DFT results

La2TiPt4Sn3 [P-4m2] by r2SCAN -> quadrupole coupling size (Ti) 4.31 MHz, highest NQR line (Ti) 0.923 MHz
Hf2Cr3Co [C2/m] by r2SCAN -> quadrupole coupling size (Co) 61.5 MHz, highest NQR line (Co) 13.1 MHz